First-principles data

Compound, Space group, System, Method, Remark, Result, observed
PtSSe, Cm, "sheet, 2 layers", HISS+SOC, -, calculated band gap 1.63 eV, -
MnAl, Pm-3m, "Pt substituting for Mn, 12.5% Pt", r2SCAN, "doubtful: the k-mesh, or the interpolation on it, may be too coarse", change in average atomic volume 1.483 %, -
CdO, Pm-3n, "(110) face, 8.8 Å slab", N12, -, γ_surf 0.48 J m-2, "CdO (Fm-3m): mean surface energy 0.5 J/m² (rough surface enthalpy from heat of dissolution of powder, heat of solution calorimetry)"
VTiO3, R32, "neutral oxygen vacancy defect (Va_O) (site 2 of 2), 40-atom simulation cell", r2SCAN, -, total spin moment m_s of the cell 0.000 Bohr magnetons; maximum site-projected spin moment 1.930 Bohr magnetons, -
AgPd8Fe2, -, "(100)-oriented film, approximately 13 Å thick, indexed in the ordered unit cell, with Mn on the outermost Fe sites", PBEsol, -, average nearest-neighbor distance ⟨d_NN⟩ 2.614 Å; thickness excluding van der Waals radii 12.26 Å; substituent–host NN distance in the slab 2.536 Å, -
MgPt5Al2, I4/mmm, "(100) surface, 10.0 Å film", HSE06, -, E_vac − E_F 4.73 eV, -
ZnCoIrZr, F-43m, "(110) face, 4.3 Å slab", PBEsol, -, E_vac − E_F 4.01 eV, -
BaPtZn3, I4mm, "(100) surface, 8.8 Å film", HSE06, "doubtful: the cells may differ in a second way, such as a distortion that only some of them made, so their differences needn't come from the stated change", density of states within about 0.2 eV of the Fermi energy 0.389 states/eV per atom, -